Calculated properties

[r2SCAN+rVV10] orthorhombic SrSnO2 [Pmmn, orthorhombic]: electron effective mass parallel to the layers = 0.50 m_0, conduction-band density-of-states effective mass = 4.1 m_0, effective conduction band density of states (300 K) = 2.1e+20 cm^-3, energy separation to the next conduction band = 0.00 eV, mh = 2.0 m_0, in-plane hole mass = 1.5 m_0
[r2SCAN+rVV10] BaZrBr6 [C2/m]: electron effective mass parallel to the layers = 1.9 m_0, conduction-band density-of-states effective mass = 1.9 m_0, effective conduction band density of states (300 K) = 6.6e+19 cm^-3, energy separation to the next conduction band = 0.14 eV, mh = 1.9 m_0, in-plane hole mass = 4.3 m_0
[r2SCAN+rVV10] C4H10CuN2O4 [C2/m]: electron effective mass parallel to the layers = 23 m_0, conduction-band density-of-states effective mass = 11 m_0, effective conduction band density of states (300 K) = 9.2e+20 cm^-3, energy separation to the next conduction band of the same spin = 0.00 eV, mh = 22 m_0, in-plane hole mass = 18 m_0
[r2SCAN+rVV10] CdOsBr6 [C2/m]: electron effective mass parallel to the layers = 4.3 m_0, conduction-band density-of-states effective mass = 7.7 m_0, effective conduction band density of states (300 K) = 5.4e+20 cm^-3, energy separation to the next conduction band of the same spin = 0.00 eV, mh = 1.8 m_0, in-plane hole mass = 1.3 m_0
[r2SCAN+rVV10] monoclinic CdGeI4 [C2/m, monoclinic]: electron effective mass parallel to the layers = 0.46 m_0, conduction-band density-of-states effective mass = 0.87 m_0, effective conduction band density of states (300 K) = 2e+19 cm^-3, energy separation to the next conduction band = 0.81 eV, mh = 1.0 m_0, in-plane hole mass = 0.85 m_0
[r2SCAN+rVV10] orthorhombic SrSn2O3 [Pcca, orthorhombic]: electron effective mass parallel to the layers = 0.74 m_0, conduction-band density-of-states effective mass = 1.7 m_0, effective conduction band density of states (300 K) = 5.7e+19 cm^-3, energy separation to the next conduction band = 0.00 eV, mh = 2.9 m_0, in-plane hole mass = 3.7 m_0
[r2SCAN+U+rVV10] monoclinic HgFeBrF4 [C2/m, monoclinic]: electron effective mass parallel to the layers = 43 m_0, conduction-band density-of-states effective mass = 22 m_0, effective conduction band density of states (300 K) = 2.5e+21 cm^-3, energy separation to the next conduction band of the same spin = 0.08 eV, mh = 1.5 m_0, in-plane hole mass = 2.2 m_0
[r2SCAN+rVV10] monoclinic Cu2TiF8 [C2/m, monoclinic]: electron effective mass parallel to the layers = 36 m_0, conduction-band density-of-states effective mass = 22 m_0, effective conduction band density of states (300 K) = 2.6e+21 cm^-3, energy separation to the next conduction band of the same spin = 0.12 eV, valence-band density-of-states effective mass = 33 m_0, effective density of states at the valence band edge at 300 K = 4.7e+21 cm^-3
[r2SCAN+rVV10] monoclinic LuBr2Cl [C2/m, monoclinic]: electron effective mass parallel to the layers = 1.1 m_0, conduction-band density-of-states effective mass = 2.5 m_0, effective conduction band density of states (300 K) = 9.8e+19 cm^-3, energy separation to the next conduction band = 0.09 eV, mh = 1.6 m_0, in-plane hole mass = 2.0 m_0
[r2SCAN+U] In2CrF5 [P-1]: electron effective mass parallel to the layers = 1.2 m_0, conduction-band density-of-states effective mass = 1.6 m_0, effective conduction band density of states (300 K) = 5e+19 cm^-3, energy separation to the next conduction band of the same spin = 0.28 eV, energy offset to the CBM of the other spin channel = 0.70 eV, mh = 0.68 m_0
[r2SCAN+rVV10] monoclinic Y(OH)2I [P21/m, monoclinic]: electron effective mass parallel to the layers = 2.4 m_0, conduction-band density-of-states effective mass = 1.7 m_0, effective conduction band density of states (300 K) = 5.6e+19 cm^-3, energy separation to the next conduction band = 0.57 eV, mh = 0.65 m_0, in-plane hole mass = 0.45 m_0
[r2SCAN+rVV10] monoclinic AgW2O2F9 [P2/c, monoclinic]: electron effective mass parallel to the layers = 9.2 m_0, conduction-band density-of-states effective mass = 12 m_0, effective conduction band density of states (300 K) = 1.1e+21 cm^-3, energy separation to the next conduction band = 0.00 eV, mh = 43 m_0, in-plane hole mass = 29 m_0